At the ωB97M-V//PBE0-D3(BJ) level, the gas-phase reaction SiH3(NsBu2) → SiH(NsBu2) + H2 shows a ΔH_rxn at 298 K of 145.7 kJ mol⁻¹, a G(products) − G(reactants) at 298 K and 1 bar of 113 kJ mol⁻¹, a G(products) − G(reactants) at 500 K and 1 bar of 88 kJ mol⁻¹ and a G(products) − G(reactants) at 700 K and 1 bar of 64 kJ mol⁻¹.
According to harmonic transition-state theory on optB88-vdW//rev-vdW-DF2, the surface reaction CH2CCHC(a) → CH2C(a) + CHC(a) over Si-terminated PtSi(011) (axes b < a < c) (remark: the same calculation in rev-vdW-DF2 missed its lab check on barriers) has a log10 of the rate constant of the forward reaction in s⁻¹ at 200 °C of -2.4, a log10 of the rate constant of the forward reaction in s⁻¹ at 300 °C of 0.6 and a log10 of the rate constant of the forward reaction in s⁻¹ at 400 °C of 2.7.
At the LAK with a full core hole on r2SCAN geometries level, an O atom (neighbours Zn at 1.88 Å (which has 4 O), Zn at 2.00 Å (5 O), Zn at 2.05 Å (4 O), In at 2.16 Å (6 O)) in a-In–Ga–Zn–O with cation ratio In:Ga:Zn = 1:3:6 (quenched sample #4, defects: none, rearranged to lower energy, broadening: 1 eV, energy calibration: measured ZnO peak) (remark: such values missed their lab check; a learned potential made the glass) shows an O K-edge absorption onset at a cross section of 0.25 Mb of 532.00 eV, an absorption-weighted mean photon energy ⟨E⟩ at the O K edge from 528 to 548 eV of 538.64 eV, an O K-edge NEXAFS peak position (1st of 4) of 534.1 eV, an O K-edge absorption peak energy (2nd of 4 peaks) of 536.6 eV, an O K-edge photoabsorption peak location (no. 3 of 4) of 540.9 eV and a X-ray absorption peak energy Ep (O K edge, 4th of 4 peaks) of 545.5 eV.
At the ωB97M-V/SMD//B3LYP-D4 with no outer waters level, the electrochemical reduction of [SnCl3(OH)2(H2O)]⁻(aq) to [SnCl3]⁻(aq) + 3 H2O by 2 e⁻ and 2 H⁺ (remark: this method missed its lab check; the method's mean absolute error on like measurements is 0.49 V) shows a standard reduction potential E° versus the standard hydrogen electrode of 0.47 V.
According to r2SCAN+rVV10, the reaction SiH4(g) + Cl* → H* + SiH3Cl(g) (exchange with a surface group; the two bonds swap partners) at a surface Si atom on Cl-covered Si(001)-2×1, strained by −1.5% in its plane (2.29 nm² cell) (remark: not checked against measurements; includes a rearrangement after desorption) has an overall energy barrier including desorption (largest rise from any state to a later one) of 1.62 eV.
At the ωB97M-V//ωB97X-D3(BJ) level, the gas-phase dissociation FeF2(CO)2⁺ → FeF2(CO)⁺ + CO (remark: not checked against measurements; a ground state's spin is unsure) shows a dissociation energy (T = 0 K) of 1.16 eV.
At the LAK + Landauer transport level, the (201)[010] symmetric tilt grain boundary in θ-CuAl2 (remark: the same calculation in r2SCAN missed its lab check on pure metals' clean boundaries; may include another fault beside the boundary) shows an area-specific resistance of 0.904 fΩ m², an average electron reflection coefficient of 45.7 % and an area-normalized Landauer conductance of 0.5055 ×10¹⁵ S/m².
At the HSE06 hybrid DFT level, a V_O center in cubic Y2O3 in Ia-3, No. 206 (spin-polarized, total moment 1 μB at charge state +1 and 0 μB at charge state 0) shows an offset ΔQ of the potential energy curve minima for charge states +1 and 0 of 1.74 amu^½ Å and a largest atom displacement on changing charge state, +1/0 of 0.08 Å.
At the r2SCAN meta-GGA level, Si substituting for Mo at the coincidence interface of tetragonal MoSi2(110) with N-terminated WC-type TaN(0001) (one antisite atom per 0.71 nm², matched at 4:9 surface cells, rotated by 0.1°, TaN strained by 2.8% and 2.5%) (remark: not checked against measurements; an idealized interface, with no sites tried inside the TaN; the host has moments that may be an artifact; the fracture surfaces are metastable) shows a surface segregation energy of an antisite defect in bulk MoSi2 to the MoSi2 fracture surface, negative if bound of -6.99 eV.
According to r2SCAN+rVV10, a free-standing (01-11) film of 6 cation layers cut from hexagonal (P-3m1) La2O3 (indexed on a 3.9 × 3.9 × 6.1 Å cell, at -2% biaxial strain, bare) (remark: this method missed its lab check) has a percentage change from bulk in the separation of cation layers 1 and 2 (labelled from the surface inwards, mean of upper and lower faces) of -1.8 %, a percentage change from bulk in the separation of cation layers 2 and 3 (labelled from the surface inwards, mean of upper and lower faces) of 1.4 % and a percentage change from bulk in the separation of cation layers 3 and 4 (labelled from the surface inwards, mean of upper and lower faces) of -0.7 %.
According to HSE06 hybrid DFT, a Pd_i center in wurtzite AlN (atoms exchanged with reservoirs of the pure elements) (remark: a lower state may be missing; a hybrid suits this metal reservoir poorly; not checked against measurements) has a formation energy ΔEf with the Fermi level at the center of the bandgap of 6.44 eV, a stable charge state q at midgap EF of 0.00 e, a formation energy (charge +3, Fermi level at VBM) of 3.11 eV, a formation energy (charge +2, Fermi level at VBM) of 3.33 eV, a formation energy (charge +1, Fermi level at VBM) of 4.65 eV and a formation energy (charge 0, Fermi level at VBM) of 6.44 eV.
According to r2SCAN meta-GGA, an In atom (neighbours O at 2.08, 2.16, 2.17 and 2.20 Å; nearest metal In at 2.93 Å; 2.22 Å from the defect) with the most spin in its sphere at an O vacancy (charge +1; the missing O was bonded to 1 In and 2 Zn; nearest metals Zn at 2.0 Å, In at 2.2 Å, Zn at 2.9 Å, Ga at 3.1 Å and Ga at 3.3 Å) in underdense amorphous InGaZnO4 of density 5.24 g/cm³ (remark: a learned potential made the glass; it may ionize in a larger cell; this form is never the stable one in HSE06) has a s-orbital spin population in the atom's PAW sphere of 0.110 electrons, a p spin population ρp inside the atom's PAW sphere of 0.040 electrons and a nd↑ − nd↓ in the atom's PAW sphere of 0.004 electrons.
According to DFT (PBEsol), polar orthorhombic (Pca21) HfO2 with Tm on 12.5% of the cation sites and compensating vacancies on 3.12% of the O sites (stress-free, one quasi-random Hf28Tm4O62 cell) (remark: not checked against measurements) has a lattice constant a of 5.234 Å, a b lattice parameter of 5.050 Å and a unit-cell edge c of 5.098 Å.
At the r2SCAN meta-GGA level, an In atom (bonded to 5 O; 3.70 Å from the defect) at interstitial H (charge +1; as a hydroxyl; nearest metals Zn at 2.5 Å, In at 2.5 Å, Ga at 2.6 Å, Zn at 2.7 Å and Zn at 3.0 Å) in a-In–Ga–Zn–O with cation ratio In:Ga:Zn = 5:1:6 (remark: such values missed their lab check, which had only other elements; a learned potential made the glass; includes a lasting rearrangement of the glass) shows a quadrupole coupling constant C_Q of ¹¹⁵In of -269 MHz and an asymmetry ηQ of the quadrupole coupling tensor of 0.58.
At the r2SCAN+rVV10 level, wurtzite Al0.75Sc0.25N with Si on 6.25% of the cation sites and compensating vacancies on 2.08% of the cation sites ((0001) film at +1% biaxial strain, one quasi-random Al32Sc12Si3N48 cell) shows a mean basal-plane Born effective charge of Al (⊥ c) of 2.63 e, a Z*33(Al), mean, with axis 3 along c of 2.75 e, a mean basal-plane Born effective charge of Sc (⊥ c) of 2.99 e, a Z*33(Sc), mean, with axis 3 along c of 3.32 e, a mean basal-plane Born effective charge of Si (⊥ c) of 3.21 e and a Z*33(Si), mean, with axis 3 along c of 3.39 e.
According to HSE06 hybrid DFT, a Ti_Hf center in HfZrO4 in Pc, No. 7 (polar orthorhombic phase, Hf and Zr in alternate (001) planes, charge +2, spin 1, about C1 symmetry, nucleus: O with 1 Ti at 2.08 Å, 1 Hf at 2.14 Å, 1 O at 2.24 Å and 1 Zr at 2.34 Å, 2.59 Å from the atom with the most spin) (remark: a lower, rearranged state exists) has a smallest-magnitude principal value of the ¹⁷O hyperfine tensor of -0.36 MHz, an oxygen-17 hyperfine interaction tensor eigenvalue with the middle absolute value of 9.52 MHz, a principal component of A(¹⁷O) with the largest absolute value of -112 MHz and a core-polarization contribution to the ¹⁷O isotropic hyperfine coupling constant of 37.6 MHz.